TiNb3C2P2 (space group P3m1) / MACE-MPA-0 (machine-learned potential) / min. optical phonon freq. at Γ (imag. as negative): 109.0 cm-1